DFT results

Crystal & Space group & Functional & ΔE$_f$ [eV/atom] & measured \\
\hline
Ta$_3$W$_5$ & P4/mmm & r²SCAN & -0.12 & - \\
BSiPN4 & R3 & PBEsol & -0.91 & - \\
AuGaHf & F$\bar{4}$3m & TM & -0.42 & - \\
indium monoselenide & C2/m & HSE06+D3(BJ) & -0.57 & InSe (phase not stated): formation enthalpy -118 kJ/mol (298.15 K) \\
BaAsH & P21/m & r²SCAN & -0.91 & - \\
CuIr$_2$Ru & Fm$\bar{3}$m & MS-B86bl & 0.42 & - \\
IrNi$_3$Y$_2$ & R$\bar{3}$m & HSE06 & -0.51 & - \\
monoclinic In$_{2}$AlGaTe$_{4}$ & Cm & HSE06 & -0.41 & - \\